A Zn atom (in HOZn; bonded to O, and to 2 O of the surface) of the adsorbed product of the step O-ZnEt* + OH → O-Zn(OH)* + Et (earlier: ZnEt2 binds at O-H and loses Et as C2H6) on hydroxylated wurtzite ZnO(0001) with a bridging OH density of 5.6 × 10¹⁴ cm⁻² (areal coverage of 0.92 per square nanometer) was studied in PBEsol ΔSCF on r²SCAN+rVV10 geometries (remark: its lab check passed, but had no case like this; the slab has an unscreened polarization field; the slab's own field lowers the top's lines by roughly 0.2 eV against the substrate's; the product may have lower forms), where its core-level Zn 2p3/2 binding-energy shift (relative to the substrate's own line) equals 0.85 eV.